## amorphous InGaZnO4, O atom (neighbours Zn at 1.88 Å (which has 4 O), Zn at 1.88 Å (3 O), In at 2.05 Å (5 O); 2.49 Å from the defect) at an O vacancy holding one H (charge +1; as H on metal; the missing O was bonded to 1 In, 1 Ga and 1 Zn; nearest metals Ga at 1.7 Å, Zn at 2.1 Å, In at 2.3 Å, Zn at 2.8 Å and Zn at 3.0 Å)
r2SCAN meta-GGA results
remark: not checked against measurements; a learned potential made the glass; without the cell's charged background, about 0.2 eV higher per unit of positive charge; with the core hole its sign may differ
initial-state O 1s binding-energy shift (relative to its element's mean in the defect-free film): -0.11 eV
initial-state O 1s binding-energy shift (relative to the same atom without the defect): 0.63 eV